Calculated properties

crystal  symmetry  case  theory  result
B2 PdAl  Pm-3m  (110) surface, 10.9 Å film  r²SCAN  work function 4.88 eV
fluorite-type BaCl2(110)  -  15.5 Å film  PBE  surface energy per unit area 0.25 J m-2
PbSn2La  P4/mmm  -  PET-OMat-S (machine-learned potential)  formation energy per atom -0.53 eV/atom
tetragonal TiPbO3  P4mm  Bi-on-Pb substitution (BiPb), 25% Bi  PBE  calculated largest gap near EF 2.090 eV; calculated HOMO-LUMO energy gap ΔEHL 0.000 eV